bare Pt(111), one impact of a neutral 4 eV Xe atom, incident at 45° from the normal, on a line that passes 1.61 Å from Pt at the top and 0.84 Å from Pt at the top, slab at 0 K
functional: r2SCAN molecular dynamics
remark: one trajectory, not a mean
maximum depth d<sub>max</sub> of Xe below the topmost host atom (negative above it): -2.18 Å
closest-approach distance r<sub>min</sub> of the projectile to any platinum atom: 2.28 Å
peak recoil kinetic energy of any single Pt atom in the slab: 0.67 eV